Relaxed structures from a DFT study of (CH3)3CNH2 adsorbed on Ir(111) precovered with 1.9 (EtCp) per nm²

They can include metastable forms and reference structures, such as a clean host or a free molecule. Learned potentials proposed many of the starting structures, and made any amorphous part.

A slab (C25H38Ir150N), relaxed in rev-vdW-DF2 with the first 100 atoms held:
214
Lattice="13.643 0 0 -6.8215 11.8152 0 0 0 30" pbc="T T F"
Ir 1.364 0.788 6
Ir 4.093 0.788 6
Ir 6.821 0.788 6
Ir 9.55 0.788 6
Ir 12.279 0.788 6
Ir 0 3.151 6
Ir 2.729 3.151 6
Ir 5.457 3.151 6
Ir 8.186 3.151 6
Ir 10.914 3.151 6
Ir -1.364 5.514 6
Ir 1.364 5.514 6
Ir 4.093 5.514 6
Ir 6.822 5.514 6
Ir 9.55 5.514 6
Ir -2.729 7.877 6
Ir 0 7.877 6
Ir 2.729 7.877 6
Ir 5.457 7.877 6
Ir 8.186 7.877 6
Ir -4.093 10.24 6
Ir -1.364 10.24 6
Ir 1.364 10.24 6
Ir 4.093 10.24 6
Ir 6.822 10.24 6
Ir 0 0 8.228
Ir 2.729 0 8.228
Ir 5.457 0 8.228
Ir 8.186 0 8.228
Ir 10.914 0 8.228
Ir -1.364 2.363 8.228
Ir 1.364 2.363 8.228
Ir 4.093 2.363 8.228
Ir 6.822 2.363 8.228
Ir 9.55 2.363 8.228
Ir -2.729 4.726 8.228
Ir 0 4.726 8.228
Ir 2.729 4.726 8.228
Ir 5.457 4.726 8.228
Ir 8.186 4.726 8.228
Ir -4.093 7.089 8.228
Ir -1.364 7.089 8.228
Ir 1.364 7.089 8.228
Ir 4.093 7.089 8.228
Ir 6.821 7.089 8.228
Ir -5.457 9.452 8.228
Ir -2.729 9.452 8.228
Ir 0 9.452 8.228
Ir 2.729 9.452 8.228
Ir 5.457 9.452 8.228
Ir 0 1.575 10.456
Ir 2.729 1.575 10.456
Ir 5.457 1.575 10.456
Ir 8.186 1.575 10.456
Ir 10.914 1.575 10.456
Ir -1.364 3.938 10.456
Ir 1.364 3.938 10.456
Ir 4.093 3.938 10.456
Ir 6.822 3.938 10.456
Ir 9.55 3.938 10.456
Ir -2.729 6.301 10.456
Ir 0 6.301 10.456
Ir 2.729 6.301 10.456
Ir 5.457 6.301 10.456
Ir 8.186 6.301 10.456
Ir -4.093 8.665 10.456
Ir -1.364 8.665 10.456
Ir 1.364 8.665 10.456
Ir 4.093 8.665 10.456
Ir 6.821 8.665 10.456
Ir -5.457 11.027 10.456
Ir -2.729 11.027 10.456
Ir 0 11.027 10.456
Ir 2.729 11.027 10.456
Ir 5.457 11.027 10.456
Ir 1.364 0.788 12.684
Ir 4.093 0.788 12.684
Ir 6.821 0.788 12.684
Ir 9.55 0.788 12.684
Ir 12.279 0.788 12.684
Ir 0 3.151 12.684
Ir 2.729 3.151 12.684
Ir 5.457 3.151 12.684
Ir 8.186 3.151 12.684
Ir 10.914 3.151 12.684
Ir -1.364 5.514 12.684
Ir 1.364 5.514 12.684
Ir 4.093 5.514 12.684
Ir 6.822 5.514 12.684
Ir 9.55 5.514 12.684
Ir -2.729 7.877 12.684
Ir 0 7.877 12.684
Ir 2.729 7.877 12.684
Ir 5.457 7.877 12.684
Ir 8.186 7.877 12.684
Ir -4.093 10.24 12.684
Ir -1.364 10.24 12.684
Ir 1.364 10.24 12.684
Ir 4.093 10.24 12.684
Ir 6.822 10.24 12.684
Ir 0.007 0.004 14.916
Ir 2.725 0.003 14.918
Ir 5.449 0.02 14.911
Ir 8.187 0.002 14.88
Ir 10.917 0.011 14.909
Ir -1.365 2.363 14.912
Ir 1.363 2.356 14.917
Ir 4.091 2.364 14.913
Ir 6.798 2.35 14.906
Ir 9.57 2.353 14.905
Ir -2.706 4.713 14.908
Ir -0.012 4.714 14.912
Ir 2.737 4.718 14.914
Ir 5.441 4.712 14.901
Ir 8.184 4.727 14.9
Ir -4.094 7.111 14.902
Ir -1.365 7.087 14.88
Ir 1.361 7.099 14.913
Ir 4.098 7.085 14.879
Ir 6.824 7.111 14.901
Ir -2.747 9.449 14.91
Ir 2.717 9.447 14.914
Ir 5.472 9.447 14.914
Ir -5.458 9.454 14.912
Ir 0.003 9.451 14.91
Ir 1.357 3.98 17.039
Ir 6.85 3.958 17.044
Ir 9.518 3.954 17.041
Ir 8.188 6.265 17.042
Ir -2.687 11.01 17.044
Ir 5.423 11.005 17.036
Ir 0.001 1.578 17.127
Ir 2.727 1.576 17.127
Ir 8.184 1.557 17.057
Ir -2.714 6.315 17.057
Ir -0.013 6.316 17.072
Ir 2.739 6.316 17.064
Ir 5.44 6.31 17.061
Ir -1.363 8.648 17.063
Ir 4.089 8.648 17.065
Ir -5.458 11.031 17.13
Ir 0.015 11.037 17.065
Ir 2.708 11.03 17.067
Ir 1.375 8.661 17.22
Ir 5.494 1.558 17.339
Ir 10.883 1.561 17.279
Ir -1.371 3.983 17.336
Ir 4.089 3.972 17.278
Ir -4.065 8.65 17.283
Ir 6.786 8.648 17.305
C -0.485 1.819 19.179
C 3.172 1.875 19.18
C -5.444 10.476 19.183
C 11.778 1.246 19.257
C 4.55 1.304 19.301
C 10.816 2.315 19.314
C -0.682 3.297 19.3
C 3.37 3.357 19.257
C 4.777 3.652 19.317
C -4.714 8.196 19.317
C -4.262 9.56 19.269
C 7.012 9.571 19.279
C 5.532 2.357 19.398
C -2.086 3.618 19.395
C 7.431 8.191 19.355
N 1.068 8.774 19.388
H 0.191 8.239 19.475
H 0.797 9.764 19.481
H 2.883 6.698 19.565
H 3.803 9.055 19.573
H 11.592 0.246 19.654
H 4.707 0.306 19.716
H 7.652 0.428 19.682
H 0.101 3.934 19.717
H 2.598 4.02 19.654
H -1.4 6.37 19.705
H -3.304 9.893 19.673
H 6.066 9.922 19.7
H 0.278 1.366 19.826
H 2.398 1.442 19.826
H 9.829 2.218 19.769
H 7.548 2.958 19.819
H 5.189 4.557 19.77
H 10.041 5.084 19.789
H 7.062 6.138 19.847
H -4.143 7.381 19.764
H -5.436 11.358 19.836
H 5.629 7.171 19.918
C 6.705 7.136 20.158
C 6.766 2.325 20.276
C -2.681 4.705 20.267
H 1.4 6.309 20.478
C 2.311 6.929 20.483
C 1.967 8.415 20.545
C 3.226 9.273 20.491
H 2.978 10.347 20.48
C 7.326 0.944 20.602
C -1.751 5.861 20.621
H 6.573 0.314 21.104
H 6.481 2.829 21.222
H 10.638 4.207 21.203
H -0.87 5.51 21.182
H -2.273 6.601 21.247
H 8.193 1.028 21.276
H 2.922 6.652 21.357
H 3.858 9.064 21.369
C 6.921 7.327 21.666
C 1.173 8.72 21.825
H 7.989 7.273 21.927
H 0.247 8.123 21.867
H 0.904 9.787 21.878
H 6.544 8.307 21.998
H 6.396 6.546 22.237
H 1.775 8.476 22.713

A slab (C25H38Ir150N), relaxed in rev-vdW-DF2 with the first 100 atoms held:
214
Lattice="13.643 0 0 -6.8215 11.8152 0 0 0 30" pbc="T T F"
Ir 1.364 0.788 6
Ir 4.093 0.788 6
Ir 6.821 0.788 6
Ir 9.55 0.788 6
Ir 12.279 0.788 6
Ir 0 3.151 6
Ir 2.729 3.151 6
Ir 5.457 3.151 6
Ir 8.186 3.151 6
Ir 10.914 3.151 6
Ir -1.364 5.514 6
Ir 1.364 5.514 6
Ir 4.093 5.514 6
Ir 6.822 5.514 6
Ir 9.55 5.514 6
Ir -2.729 7.877 6
Ir 0 7.877 6
Ir 2.729 7.877 6
Ir 5.457 7.877 6
Ir 8.186 7.877 6
Ir -4.093 10.24 6
Ir -1.364 10.24 6
Ir 1.364 10.24 6
Ir 4.093 10.24 6
Ir 6.822 10.24 6
Ir 0 0 8.228
Ir 2.729 0 8.228
Ir 5.457 0 8.228
Ir 8.186 0 8.228
Ir 10.914 0 8.228
Ir -1.364 2.363 8.228
Ir 1.364 2.363 8.228
Ir 4.093 2.363 8.228
Ir 6.822 2.363 8.228
Ir 9.55 2.363 8.228
Ir -2.729 4.726 8.228
Ir 0 4.726 8.228
Ir 2.729 4.726 8.228
Ir 5.457 4.726 8.228
Ir 8.186 4.726 8.228
Ir -4.093 7.089 8.228
Ir -1.364 7.089 8.228
Ir 1.364 7.089 8.228
Ir 4.093 7.089 8.228
Ir 6.821 7.089 8.228
Ir -5.457 9.452 8.228
Ir -2.729 9.452 8.228
Ir 0 9.452 8.228
Ir 2.729 9.452 8.228
Ir 5.457 9.452 8.228
Ir 0 1.575 10.456
Ir 2.729 1.575 10.456
Ir 5.457 1.575 10.456
Ir 8.186 1.575 10.456
Ir 10.914 1.575 10.456
Ir -1.364 3.938 10.456
Ir 1.364 3.938 10.456
Ir 4.093 3.938 10.456
Ir 6.822 3.938 10.456
Ir 9.55 3.938 10.456
Ir -2.729 6.301 10.456
Ir 0 6.301 10.456
Ir 2.729 6.301 10.456
Ir 5.457 6.301 10.456
Ir 8.186 6.301 10.456
Ir -4.093 8.665 10.456
Ir -1.364 8.665 10.456
Ir 1.364 8.665 10.456
Ir 4.093 8.665 10.456
Ir 6.821 8.665 10.456
Ir -5.457 11.027 10.456
Ir -2.729 11.027 10.456
Ir 0 11.027 10.456
Ir 2.729 11.027 10.456
Ir 5.457 11.027 10.456
Ir 1.364 0.788 12.684
Ir 4.093 0.788 12.684
Ir 6.821 0.788 12.684
Ir 9.55 0.788 12.684
Ir 12.279 0.788 12.684
Ir 0 3.151 12.684
Ir 2.729 3.151 12.684
Ir 5.457 3.151 12.684
Ir 8.186 3.151 12.684
Ir 10.914 3.151 12.684
Ir -1.364 5.514 12.684
Ir 1.364 5.514 12.684
Ir 4.093 5.514 12.684
Ir 6.822 5.514 12.684
Ir 9.55 5.514 12.684
Ir -2.729 7.877 12.684
Ir 0 7.877 12.684
Ir 2.729 7.877 12.684
Ir 5.457 7.877 12.684
Ir 8.186 7.877 12.684
Ir -4.093 10.24 12.684
Ir -1.364 10.24 12.684
Ir 1.364 10.24 12.684
Ir 4.093 10.24 12.684
Ir 6.822 10.24 12.684
Ir 0.007 0.004 14.917
Ir 2.724 0.003 14.919
Ir 5.45 0.019 14.911
Ir 8.187 0.001 14.881
Ir 10.918 0.012 14.912
Ir -1.365 2.362 14.911
Ir 1.363 2.355 14.917
Ir 4.091 2.364 14.912
Ir 6.8 2.351 14.904
Ir 9.57 2.352 14.903
Ir -2.707 4.714 14.905
Ir -0.011 4.715 14.912
Ir 2.738 4.717 14.914
Ir 5.441 4.713 14.9
Ir 8.184 4.727 14.899
Ir -4.094 7.112 14.901
Ir -1.365 7.087 14.881
Ir 1.362 7.099 14.915
Ir 4.097 7.086 14.88
Ir 6.824 7.111 14.901
Ir -2.746 9.45 14.91
Ir 2.718 9.448 14.915
Ir 5.472 9.447 14.915
Ir -5.458 9.454 14.913
Ir 0.003 9.451 14.911
Ir 1.359 3.979 17.039
Ir 6.851 3.96 17.042
Ir 9.516 3.954 17.039
Ir 8.189 6.265 17.041
Ir -2.687 11.009 17.043
Ir 5.424 11.005 17.038
Ir 0.002 1.576 17.13
Ir 2.727 1.573 17.131
Ir 8.186 1.553 17.058
Ir -2.712 6.316 17.057
Ir -0.014 6.316 17.074
Ir 2.739 6.316 17.065
Ir 5.439 6.31 17.061
Ir -1.363 8.646 17.065
Ir 4.09 8.648 17.066
Ir -5.461 11.03 17.132
Ir 0.016 11.038 17.068
Ir 2.707 11.03 17.072
Ir 1.375 8.66 17.217
Ir 5.49 1.562 17.311
Ir 10.885 1.559 17.282
Ir -1.37 3.977 17.308
Ir 4.086 3.972 17.28
Ir 6.787 8.646 17.307
Ir -4.065 8.651 17.283
C -0.484 1.844 19.182
C 3.201 1.86 19.184
C -5.452 10.474 19.185
C 4.584 1.298 19.286
C 11.778 1.271 19.266
C 10.815 2.338 19.316
C -0.683 3.324 19.281
C 3.389 3.343 19.266
C 4.794 3.649 19.317
C -4.707 8.198 19.318
C -4.265 9.565 19.269
C 7.009 9.56 19.282
C 5.559 2.361 19.361
C -2.089 3.643 19.358
C 7.438 8.183 19.358
N 1.068 8.798 19.381
H 0.154 8.328 19.462
H 0.87 9.807 19.467
H 2.728 6.596 19.575
H 3.812 8.886 19.572
H 4.765 0.306 19.707
H 11.595 0.273 19.669
H 0.089 3.973 19.701
H 2.613 3.998 19.667
H -3.308 9.906 19.67
H 6.062 9.905 19.704
H 0.28 1.399 19.833
H 2.435 1.42 19.836
H 9.825 2.243 19.766
H 7.53 3.065 19.822
H 5.203 4.557 19.764
H 9.966 5.004 19.83
H 7.083 6.124 19.834
H -4.129 7.386 19.765
H -5.45 11.357 19.837
H 5.645 7.148 19.921
H 7.331 1.313 19.954
H -2.056 5.701 19.951
C 6.836 2.277 20.164
C -2.645 4.793 20.164
C 6.722 7.118 20.156
H 1.21 6.32 20.469
C 2.165 6.87 20.487
C 1.932 8.377 20.543
C 3.252 9.14 20.492
H 3.083 10.23 20.485
H 2.742 6.548 21.369
H 3.868 8.882 21.368
C 6.568 2.428 21.668
C 11.011 4.486 21.669
C 6.945 7.296 21.664
C 1.157 8.745 21.818
H 6.096 3.396 21.895
H 10.409 3.594 21.9
H 8.015 7.247 21.919
H 0.191 8.216 21.858
H 0.964 9.829 21.862
H 5.898 1.634 22.034
H -1.607 4.301 22.027
H 6.563 8.269 22.01
H 7.508 2.372 22.239
H -3.047 5.329 22.242
H 6.429 6.505 22.231
H 1.736 8.466 22.711

A slab (C25H38Ir150N), relaxed in rev-vdW-DF2 with the first 100 atoms held:
214
Lattice="13.643 0 0 -6.8215 11.8152 0 0 0 30" pbc="T T F"
Ir 1.364 0.788 6
Ir 4.093 0.788 6
Ir 6.821 0.788 6
Ir 9.55 0.788 6
Ir 12.279 0.788 6
Ir 0 3.151 6
Ir 2.729 3.151 6
Ir 5.457 3.151 6
Ir 8.186 3.151 6
Ir 10.914 3.151 6
Ir -1.364 5.514 6
Ir 1.364 5.514 6
Ir 4.093 5.514 6
Ir 6.822 5.514 6
Ir 9.55 5.514 6
Ir -2.729 7.877 6
Ir 0 7.877 6
Ir 2.729 7.877 6
Ir 5.457 7.877 6
Ir 8.186 7.877 6
Ir -4.093 10.24 6
Ir -1.364 10.24 6
Ir 1.364 10.24 6
Ir 4.093 10.24 6
Ir 6.822 10.24 6
Ir 0 0 8.228
Ir 2.729 0 8.228
Ir 5.457 0 8.228
Ir 8.186 0 8.228
Ir 10.914 0 8.228
Ir -1.364 2.363 8.228
Ir 1.364 2.363 8.228
Ir 4.093 2.363 8.228
Ir 6.822 2.363 8.228
Ir 9.55 2.363 8.228
Ir -2.729 4.726 8.228
Ir 0 4.726 8.228
Ir 2.729 4.726 8.228
Ir 5.457 4.726 8.228
Ir 8.186 4.726 8.228
Ir -4.093 7.089 8.228
Ir -1.364 7.089 8.228
Ir 1.364 7.089 8.228
Ir 4.093 7.089 8.228
Ir 6.821 7.089 8.228
Ir -5.457 9.452 8.228
Ir -2.729 9.452 8.228
Ir 0 9.452 8.228
Ir 2.729 9.452 8.228
Ir 5.457 9.452 8.228
Ir 0 1.575 10.456
Ir 2.729 1.575 10.456
Ir 5.457 1.575 10.456
Ir 8.186 1.575 10.456
Ir 10.914 1.575 10.456
Ir -1.364 3.938 10.456
Ir 1.364 3.938 10.456
Ir 4.093 3.938 10.456
Ir 6.822 3.938 10.456
Ir 9.55 3.938 10.456
Ir -2.729 6.301 10.456
Ir 0 6.301 10.456
Ir 2.729 6.301 10.456
Ir 5.457 6.301 10.456
Ir 8.186 6.301 10.456
Ir -4.093 8.665 10.456
Ir -1.364 8.665 10.456
Ir 1.364 8.665 10.456
Ir 4.093 8.665 10.456
Ir 6.821 8.665 10.456
Ir -5.457 11.027 10.456
Ir -2.729 11.027 10.456
Ir 0 11.027 10.456
Ir 2.729 11.027 10.456
Ir 5.457 11.027 10.456
Ir 1.364 0.788 12.684
Ir 4.093 0.788 12.684
Ir 6.821 0.788 12.684
Ir 9.55 0.788 12.684
Ir 12.279 0.788 12.684
Ir 0 3.151 12.684
Ir 2.729 3.151 12.684
Ir 5.457 3.151 12.684
Ir 8.186 3.151 12.684
Ir 10.914 3.151 12.684
Ir -1.364 5.514 12.684
Ir 1.364 5.514 12.684
Ir 4.093 5.514 12.684
Ir 6.822 5.514 12.684
Ir 9.55 5.514 12.684
Ir -2.729 7.877 12.684
Ir 0 7.877 12.684
Ir 2.729 7.877 12.684
Ir 5.457 7.877 12.684
Ir 8.186 7.877 12.684
Ir -4.093 10.24 12.684
Ir -1.364 10.24 12.684
Ir 1.364 10.24 12.684
Ir 4.093 10.24 12.684
Ir 6.822 10.24 12.684
Ir 0.007 0.004 14.916
Ir 2.725 0.003 14.919
Ir 5.449 0.02 14.91
Ir 8.187 0.001 14.88
Ir 10.917 0.013 14.911
Ir -1.365 2.363 14.911
Ir 1.363 2.356 14.917
Ir 4.091 2.364 14.913
Ir 6.798 2.35 14.906
Ir 9.569 2.353 14.903
Ir -2.708 4.714 14.906
Ir -0.011 4.715 14.912
Ir 2.737 4.718 14.913
Ir 5.441 4.712 14.901
Ir 8.184 4.727 14.9
Ir -4.094 7.111 14.901
Ir -1.365 7.087 14.881
Ir 1.362 7.099 14.914
Ir 4.098 7.086 14.88
Ir 6.823 7.111 14.901
Ir -2.747 9.45 14.91
Ir 2.718 9.448 14.915
Ir 5.472 9.447 14.915
Ir -5.458 9.454 14.912
Ir 0.003 9.451 14.91
Ir 1.359 3.98 17.038
Ir 6.85 3.958 17.044
Ir 9.516 3.954 17.04
Ir 8.188 6.265 17.041
Ir -2.687 11.011 17.044
Ir 5.424 11.006 17.038
Ir 0.001 1.575 17.129
Ir 2.727 1.575 17.128
Ir 8.185 1.557 17.057
Ir -2.712 6.317 17.057
Ir -0.014 6.317 17.073
Ir 2.739 6.316 17.064
Ir 5.44 6.31 17.061
Ir -1.363 8.647 17.064
Ir 4.089 8.648 17.066
Ir -5.459 11.031 17.131
Ir 0.015 11.037 17.064
Ir 2.709 11.03 17.069
Ir 1.375 8.662 17.218
Ir 5.495 1.559 17.339
Ir 10.884 1.559 17.282
Ir -1.369 3.978 17.306
Ir 4.089 3.972 17.279
Ir 6.787 8.647 17.306
Ir -4.065 8.651 17.283
C -0.486 1.842 19.181
C 3.176 1.872 19.181
C -5.449 10.476 19.184
C 4.554 1.303 19.302
C 11.775 1.272 19.266
C 10.815 2.342 19.315
C -0.682 3.322 19.28
C 3.371 3.354 19.258
C 4.778 3.651 19.317
C -4.709 8.198 19.318
C -4.264 9.565 19.269
C 7.01 9.565 19.28
C 5.534 2.357 19.399
C -2.087 3.645 19.356
C 7.436 8.187 19.357
N 1.057 8.783 19.382
H 0.162 8.276 19.457
H 0.818 9.781 19.479
H 2.775 6.634 19.566
H 3.796 8.956 19.577
H 4.713 0.305 19.716
H 11.589 0.275 19.671
H 7.66 0.435 19.681
H 0.091 3.97 19.701
H 2.599 4.015 19.656
H -3.307 9.903 19.671
H 6.063 9.912 19.702
H 0.276 1.396 19.834
H 2.402 1.437 19.827
H 9.825 2.25 19.765
H 7.55 2.962 19.819
H 5.188 4.556 19.77
H 9.971 5.008 19.833
H 7.076 6.131 19.843
H -4.134 7.385 19.765
H -5.446 11.359 19.836
H -2.05 5.703 19.949
H 5.639 7.159 19.922
C -2.64 4.796 20.164
C 6.716 7.127 20.159
C 6.769 2.328 20.277
H 1.275 6.31 20.476
C 2.213 6.89 20.484
C 1.932 8.388 20.543
C 3.227 9.194 20.495
H 3.022 10.278 20.486
C 7.333 0.948 20.602
H 6.583 0.316 21.105
H 6.483 2.831 21.223
H 8.201 1.035 21.275
H 2.809 6.586 21.358
H 3.847 8.957 21.373
C 11.021 4.489 21.668
C 6.938 7.315 21.666
C 1.146 8.727 21.82
H 10.421 3.595 21.901
H 8.008 7.264 21.923
H 0.195 8.17 21.855
H 0.922 9.804 21.87
H -1.596 4.306 22.023
H 6.559 8.293 22.003
H -3.037 5.33 22.243
H 6.419 6.531 22.238
H 1.731 8.458 22.711
